InGaZnO4 (P2/m), W on In's site next to a vacancy of Ga, Ga and Zn ordered in rows, charge +2, spin 1, on the In site with 6 O at a mean 2.19 Å, about C1 symmetry, nucleus: Ga with 5 O at 1.82 to 2.16 Å, 2.16 Å from the atom with the most spin by PBEsol on HSE06 geometries (remark: the isotropic part lacks core polarization) → Fermi contact term for ⁶⁹Ga -29.0 MHz, Ga-69 dipolar hyperfine constant A_dip (A∥ = A_iso + 2A_dip) -0.46 MHz
wurtzite GaN (P63mc), Si on N's site, charge 0, spin 1/2, about C1 symmetry, nucleus: Ga with 3 N at 1.93 to 1.96 Å and 1 Si at 2.23 Å, 2.23 Å from the atom with the most spin by hybrid DFT (HSE06) (remark: the isotropic part lacks core polarization) → Fermi contact term for ⁶⁹Ga 35.8 MHz, Ga-69 dipolar hyperfine constant A_dip (A∥ = A_iso + 2A_dip) 15.9 MHz
beta-Ga2O3 (C2/m), Na on Ga's site, charge -1, spin 1/2, on the Ga site with 6 O at a mean 2.00 Å, about C1 symmetry, nucleus: Ga with 6 O at 1.94 to 2.05 Å, 2.05 Å from the atom with the most spin by r²SCAN on HSE06 geometries (remark: the isotropic part lacks core polarization; in a test radical the isotropic part was over 25% off the all-electron value) → Fermi contact term for ⁶⁹Ga -44.4 MHz, Ga-69 dipolar hyperfine constant A_dip (A∥ = A_iso + 2A_dip) -0.56 MHz